Simulation summary

With r2SCAN+rVV10, we obtain for the band of the antisymmetric C-H stretch of CH3 bonded to N (the lower in wavenumber of 2 such; 6 modes per cell) at the reacting site after the step Hf-O-H* + Hf(NMe2)4 → Hf-O-Hf(NMe2)3* + HNMe2 (earlier: HfCl4 binds at O-H and loses Cl as HCl, then H2O replaces the grafted group's Cl with OH, releasing HCl (three times)) on α-cristobalite SiO2(101) with 4.9 single silanols per nm² (1.6 nm² cell) (remark: such values missed their lab check in r2SCAN+rVV10; the product may have lower forms) a harmonic wavenumber of the band's lowest mode of 2967 cm-1 and a harmonic wavenumber of the band's highest mode of 3022 cm-1.